r²SCAN predicts that orthorhombic BaCaV2O7 [Pnma] has an electrons per atom (filled shells, Ba 5p) of 6.0, a band centre from the valence band top (filled shells, Ba 5p) of -9.85 eV, an electrons per atom (filled shells, V 3d) of 3.0, a band centre from the valence band top (filled shells, V 3d) of -2.88 eV, an electrons per atom (filled shells, O 2p) of 4.9 and a band centre from the valence band top (filled shells, O 2p) of -1.83 eV.